DFT results

When interstitial H in non-crystalline In-Sn oxide of metal ratio In:Sn = 5:1 (charge -1, as a hydroxyl whose O is bonded to In at 2.23 Å, In at 2.25 Å, In at 2.47 Å, with the next O 1.75 Å from H) is calculated with r²SCAN (remark: a learned potential made the glass; this method's wavenumbers just missed their lab check), the harmonic ν(O-H) is 3274 cm⁻¹, the length of the O–H bond is 0.988 angstrom and the Bader atomic charge of H is 0.61 e.
When interstitial H in non-crystalline In-Ge oxide of metal ratio In:Ge = 5:1 (charge +1, as a hydroxyl whose O is bonded to In at 2.10 Å, In at 2.18 Å, In at 2.50 Å, with the next O 1.54 Å from H) is calculated with r²SCAN (remark: a learned potential made the glass; this method's wavenumbers just missed their lab check), the harmonic ν(O-H) is 2663 cm⁻¹, the length of the O–H bond is 1.019 angstrom and the Bader atomic charge of H is 0.63 e.